Computed values

Formula; Space group; Method; Band gap calculated with the GLLB-SC functional [eV]
trigonal Li2Mg3BiSbTe; P3m1, No. 156; GLLB-SC; 2.27